We ran HSE06 hybrid DFT on RuRhCoAl(11-20) surface (P3m1) (6.8 Å film) and found that its workfunction is 4.30 eV.